With r2SCAN+D4, we obtain for Cu5I6Li (space group P3m1) a holes' least distance to the next band, among the states near their edge of 0.00 eV, a hole mass in the lightest direction of 2.07 mₑ, a holes' distance to the next band at their edge of 0.00 eV and a mean hole mass within the layers of 2.07 mₑ. Calculations on NeP2 (space group P63/mmc) with r2SCAN+D4 yield a holes' least distance to the next band, among the states near their edge of 0.00 eV, a hole mass in the lightest direction of 1.59 mₑ, a hole mass in the heaviest direction of 4.34 mₑ, a holes' distance to the next band at their edge of 0.09 eV and a mean electron mass within the layers of 0.24 mₑ. With r2SCAN+D4, we obtain for 3R-MoSSe (space group R3m) a holes' least distance to the next band, among the states near their edge of 1.81 eV, a hole mass in the lightest direction of 0.77 mₑ, a hole mass in the heaviest direction of 1.07 mₑ, a holes' distance to the next band at their edge of 1.95 eV and a mean electron mass within the layers of 0.70 mₑ. With r2SCAN+U+rVV10, we obtain for BrCrO (space group Pmmn) a holes' least distance to the next band, among the states near their edge of 0.39 eV, a hole mass in the lightest direction of 0.50 mₑ, a hole mass in the heaviest direction of 3.63 mₑ and a holes' distance to the next band at their edge of 0.62 eV. Calculations on H2ILi3O2 (space group Pmmn) with r2SCAN+D4 yield a holes' least distance to the next band, among the states near their edge of 0.00 eV, a hole mass in the lightest direction of 0.29 mₑ, a holes' distance to the next band at their edge of 0.03 eV, a ratio of the heaviest to the lightest hole mass within the layers of 174.1 and a hole mass in the lightest direction within the layers of 0.29 mₑ. As measured, MoSe2 (phase not stated) has a hole mass of 0.75 m_e (monolayer, spin-resolved, heavier of two spin-split valence bands). Calculations on 3R-MoSe2 (space group R3m) with r2SCAN+D4 yield a holes' least distance to the next band, among the states near their edge of 1.67 eV, a hole mass in the lightest direction of 0.80 mₑ, a hole mass in the heaviest direction of 1.21 mₑ, a holes' distance to the next band at their edge of 1.79 eV and a mean electron mass within the layers of 0.57 mₑ. With r2SCAN+D4, we obtain for NbTe4I (space group C2/m) a holes' least distance to the next band, among the states near their edge of 0.32 eV, a hole mass in the lightest direction of 0.27 mₑ, a hole mass in the heaviest direction of 1.68 mₑ, a holes' distance to the next band at their edge of 0.41 eV, a ratio of the heaviest to the lightest electron mass within the layers of 14.5 and an electron mass in the lightest direction within the layers of 0.59 mₑ. Calculations on NbSCl (space group R3m) with r2SCAN+D4 yield a holes' least distance to the next band, among the states near their edge of 2.53 eV, a hole mass in the lightest direction of 0.94 mₑ, a hole mass in the heaviest direction of 1.14 mₑ, a holes' distance to the next band at their edge of 2.62 eV and a mean hole mass within the layers of 0.94 mₑ. Calculations on AgHg2AlSe4 (space group I-42m) with r2SCAN+D4 yield a holes' least distance to the next band, among the states near their edge of 0.00 eV, a hole mass in the lightest direction of 1.13 mₑ, a hole mass in the heaviest direction of 1.16 mₑ and a holes' distance to the next band at their edge of 0.08 eV. With r2SCAN+D4, we obtain for BiCuI6Li2 (space group R3) a holes' least distance to the next band, among the states near their edge of 0.00 eV, a hole mass in the lightest direction of 1.47 mₑ, a holes' distance to the next band at their edge of 0.00 eV and a mean hole mass within the layers of 1.47 mₑ. Calculations on Cl2Zr (space group P63/mmc) with r2SCAN+D4 yield a holes' least distance to the next band, among the states near their edge of 0.00 eV, a hole mass in the lightest direction of 0.49 mₑ, a hole mass in the heaviest direction of 12.2 mₑ, a holes' distance to the next band at their edge of 0.05 eV and a mean electron mass within the layers of 0.81 mₑ. Calculations on Ge3Te2Se (space group P3m1) with r2SCAN+D4 yield a holes' least distance to the next band, among the states near their edge of 0.43 eV, a hole mass in the lightest direction of 0.27 mₑ, a hole mass in the heaviest direction of 0.85 mₑ, a holes' distance to the next band at their edge of 0.57 eV and a complexity factor of the electrons of 8.8. Calculations on ZnMoO2Br4 (space group C2) with r2SCAN+D4 yield a holes' least distance to the next band, among the states near their edge of 0.01 eV, a hole mass in the lightest direction of 1.56 mₑ, a hole mass in the heaviest direction of 3.04 mₑ, a holes' distance to the next band at their edge of 0.04 eV and a mean hole mass within the layers of 1.57 mₑ. Calculations on CuHS (space group Pmn21) with r2SCAN+D4 yield a holes' least distance to the next band, among the states near their edge of 1.07 eV, a hole mass in the lightest direction of 0.22 mₑ, a hole mass in the heaviest direction of 2.50 mₑ, a holes' distance to the next band at their edge of 1.16 eV and a mean electron mass within the layers of 0.26 mₑ. With r2SCAN+D4, we obtain for BrCuHgS (space group Pmma) a holes' least distance to the next band, among the states near their edge of 0.00 eV, a hole mass in the lightest direction of 0.42 mₑ, a hole mass in the heaviest direction of 12.8 mₑ and a holes' distance to the next band at their edge of 0.10 eV. With r2SCAN+D4, we obtain for BrHgLuSe (space group Cmcm) a holes' least distance to the next band, among the states near their edge of 0.36 eV, a hole mass in the lightest direction of 0.26 mₑ, a holes' distance to the next band at their edge of 1.12 eV, a ratio of the heaviest to the lightest electron mass within the layers of 2.8 and an electron mass in the lightest direction within the layers of 0.46 mₑ. Calculations on Ge5STe4 (space group R3m) with r2SCAN+D4 yield a holes' least distance to the next band, among the states near their edge of 0.14 eV, a hole mass in the lightest direction of 0.40 mₑ, a hole mass in the heaviest direction of 2.80 mₑ, a holes' distance to the next band at their edge of 0.34 eV and a complexity factor of the electrons of 9.5. With r2SCAN+D4, we obtain for As2ClHg4I (space group Pmma) a holes' least distance to the next band, among the states near their edge of 0.00 eV, a hole mass in the lightest direction of 0.16 mₑ, a hole mass in the heaviest direction of 3.12 mₑ, a holes' distance to the next band at their edge of 0.10 eV and a mean mass of the heavier carrier of 0.44 mₑ. Experiment gives HgI2 (phase not stated) a hole mass of 1.55 m_e (along c, polaron mass, at 5 K or lower, cyclotron resonance). Calculations on HgI2 (space group P-3m1) with r2SCAN+D4 yield a holes' least distance to the next band, among the states near their edge of 0.00 eV, a hole mass in the lightest direction of 0.65 mₑ, a hole mass in the heaviest direction of 2.52 mₑ, a holes' distance to the next band at their edge of 0.00 eV and a mean electron mass within the layers of 0.45 mₑ. Calculations on As4I2Te5 (space group R-3m) with r2SCAN+D4 yield a holes' least distance to the next band, among the states near their edge of 0.10 eV, a hole mass in the lightest direction of 0.41 mₑ, a hole mass in the heaviest direction of 8.09 mₑ, a holes' distance to the next band at their edge of 0.26 eV and a mean mass of the heavier carrier of 0.60 mₑ. With r2SCAN+U, we obtain for CuCrO2 (space group Pnma) a holes' least distance to the next band, among the states near their edge of 0.34 eV, a hole mass in the lightest direction of 1.10 mₑ, a hole mass in the heaviest direction of 15.13 mₑ, a holes' distance to the next band at their edge of 0.81 eV, a distance from the electrons' edge to the other spin's of 0.00 eV and a distance from the holes' edge to the other spin's of 0.00 eV. With r2SCAN+D4, we obtain for AsO2S4Sb3 (space group P1) a holes' least distance to the next band, among the states near their edge of 0.17 eV, a hole mass in the lightest direction of 0.25 mₑ, a hole mass in the heaviest direction of 23.18 mₑ, a holes' distance to the next band at their edge of 0.24 eV, a mean hole mass within the layers of 0.35 mₑ and a distance from the electrons' edge to the other spin's of 0.00 eV. With r2SCAN+D4, we obtain for Zn2P2S6 (space group C2/m) a holes' least distance to the next band, among the states near their edge of 0.41 eV, a hole mass in the lightest direction of 0.53 mₑ, a hole mass in the heaviest direction of 6.24 mₑ, a holes' distance to the next band at their edge of 0.75 eV, a mean hole mass within the layers of 0.53 mₑ and a distance from the electrons' edge to the other spin's of 0.00 eV. With r2SCAN+D4, we obtain for AsGeHSi (space group Pnma) a holes' least distance to the next band, among the states near their edge of 0.00 eV, a hole mass in the lightest direction of 0.13 mₑ, a hole mass in the heaviest direction of 7.82 mₑ, a holes' distance to the next band at their edge of 0.06 eV and a mean electron mass within the layers of 0.25 mₑ.